Simulation summary

FePt4Zn (P4/mmm) by HSE → magnetic moment 0.71 Bohr magnetons per atom
Co-In compound CoIn2 (Fddd), (100) slab, 5.2 Å slab by r²SCAN → magnetic moment 0.45 Bohr magnetons per atom